Simulation summary

A (010)-oriented surface of Al₃InAs₄ (Cm, monoclinic) (10.2 Å thick film) was studied in GGA-PBEsol, where its mean distance to the nearest neighbour equals 2.459 Å, its distance between the film's outermost nuclei equals 8.853 Å and its shortest distance between two atoms equals 2.405 Å.
Within RPBE, a (110)-oriented surface of lithium metagermanate (Cmc2₁, orthorhombic) (14.3 Å thick film) is found to have an ionization energy of 5.6 eV.
Within GGA-PBE, a (010)-oriented surface of cobalt diphosphide (P2₁/c, monoclinic) (5.5 Å thick film) is found to have a surface energy of 1.5 J/m².
Within SevenNet-l3i5 (machine-learned potential), bismuth at the tin position in SnSi₃ (P-4m2, tetragonal) (1 in every 8 substituted) is found to have a substitution energy of 0.8 eV.